DFT-PBEsol run on cadmium zinc oxide (Cd2Zn3O5) [Imm2] finished: volume = 13.4 Å³/atom
DFT-PBEsol run on Co-Cu-Al compound CoCuAl2 [P4/mmm] finished: density of states within about 0.4 eV of the Fermi level = 0.433 states/eV per atom, spin polarisation near the Fermi level = 0.19 %, largest spin moment on one atom = 0.167 μB
PBE+D3(BJ) run on hafnium tin sulfide (HfSnS4) [P-3m1], indium on the tin site, 1 of 4 replaced finished: lattice constant a = 3.642 Å, lattice constant c = 11.44 Å, mean distance from the doped site to its 6 nearest neighbours = 2.609 Å, change in volume per atom = -1.072 %
PW91 run on 1T-TiSSe [P3m1], sheet, 2 layers finished: density of states within about 0.2 eV of the Fermi level = 0.228 states/eV per atom
HSE06@PBE run on rutile GeO2 [P42/mnm], (001) surface, 4.3 Å film finished: ionization potential = 8.28 eV
DFT-PBE run on AuMg3 [P63/mmc] finished: formation energy = -0.37 eV/atom
RPBE run on beta-FeB finished: magnetic moment = 0.59 μB/atom [lab value: saturation moment per atom 0.56 μB (FeB type, bulk magnetic measurements)]
PET-MAD-S 1.6 (machine-learned potential) run on hafnium zirconium titanium nitride (HfZr2Ti2N5) [I4/mmm] finished: elastic constant C44 = 103.7 GPa
DFT-HSE06 run on niobium phosphide (NbP2) [C2/m], (100)-oriented surface, 11.6-Å-thick slab finished: work function = 3.69 eV
DFT-PBEsol run on WMnCo2P2 [Pmn21], (100) surface, 7.1 Å film finished: work function = 4.85 eV
DFT-PBE run on ZrTiSi4 [F222], Sc substituting for Zr, 1 in 6 finished: density of states within about 0.4 eV of the Fermi level = 0.390 states/eV per atom
PBE+D3 run on B1 ZnO(110) slab, 4.6-Å-thick slab (remark: doubtful: it includes the strain energy of another functional's geometry) finished: surface energy = 1.93 J/m2
DFT-r2SCAN run on Ti2GeO6 [C2] finished: mean distance from Ti to its 4 nearest neighbours = 1.814 Å, mean distance from Ge to its 4 nearest neighbours = 1.748 Å
DFT-PBE run on tantalum tungsten nitride (Ta2WN3) [P-62m], (10-10)-oriented surface, 13.4-Å-thick slab finished: work function = 4.67 eV
PET-OMAD-S+D3(BJ) (machine-learned potential) run on Ga3Te2Se [C2/m], free-standing 2D crystal, number of layers: 1 finished: formation energy = -0.22 eV/atom
DFT (LDA) run on InAlPSb [R3m], neutral Sb vacancy, 28-atom cell finished: mean outward shift of the defect site's first shell of neighbours = -0.311 Å, largest shift of a host atom = 0.660 Å
DFT-PBE run on WS2, neutral S vacancy in a sheet, 36-atom cell finished: electron affinity = 4.40 eV
vdW-DF run on Pd-Ni compound PdNi2 [C2/c], (001)-oriented surface, 8.4-Å-thick slab finished: work function = 5.00 eV
WC run on c-BN(110) slab, 7.6-Å-thick slab finished: electron affinity = 4.11 eV [lab value: BN (cubic, F-43m): electron affinity -0.3 eV]
WC run on SrBiSbO6 [P312] (remark: doubtful) finished: hole mass (harmonic mean over directions) = 3.556 m_e
MACE-MPA-0 (machine-learned potential) run on YSc2In2N5 [Imm2] finished: volume = 12.8 Å³/atom
PBE+D3(BJ) run on indium gallium aluminum phosphide (InGaAlP3) [Imm2], (010)-oriented surface, 7.9-Å-thick slab finished: calculated band gap = 1.22 eV
DFT-PBE run on Ga2AsP [P-4m2], neutral phosphorus-on-arsenic antisite defect, 32 atoms/cell finished: mean outward shift of the defect site's first shell of neighbours = -0.063 Å, largest shift of a host atom = 0.066 Å
DFT-PBEsol run on KNi2Se2 [I4/mmm], (100) surface, 5.8 Å film finished: work function = 3.80 eV